Calculated properties

HSE gives a C(Mg) center in CdMg3Te4 (P-43m) (atomically ordered alloy) an emission FWHM at room temperature for electron capture in charge state +1 of 0.32 eV.